We ran DFT-PBEsol on Gd on the W site (Gd_W) in β-tungsten disilicide (1 of 9 replaced) and found that its substitution energy is 1.18 eV.

We ran DFT (r2SCAN) on AlIn3N4 (Pmm2) and found that its calculated widest band gap in the vicinity of the Fermi level is 0.586 eV and its calculated energy of the lowest unoccupied state relative to the highest occupied state is 0.586 eV.

When a neutral vacant Ca site (Va_Ca) in a sheet of CaCl2O4 (28-atom host supercell) is calculated with HISS, the workfunction is 5.58 eV.

We ran DFT (r2SCAN) on neutral interstitial Al (Al_i) in AlF6Fe (P-31c) (48-atom cell, μi = μi(pure element)) (remark: doubtful) and found that its formation energy is -4.10 eV.

When Y5Si3 (P63/mcm) is calculated with BLYP, the electronic density of states near the Fermi level (within about 0.4 eV) is 0.668 states/eV per atom.

We ran r²SCAN+SOC on C4MoTa2W (P3m1) and found that its electronic density of states near the Fermi level (within about 0.2 eV) is 0.413 states/eV per atom.

When a neutral vacant Te site (Va_Te) (site 2 of 2) in Cd6SSe3Te2 (Cm) (24-atom cell, μi = μi(pure element)) is calculated with r²SCAN+D4 (remark: doubtful: it includes the strain energy of another functional's geometry), the formation energy is 2.83 eV.

We ran DFT (r2SCAN) on AgCa2(100) (I4/mmm) (slab thickness = 9.2 Å) and found that its surface energy γ is 0.75 J/m2.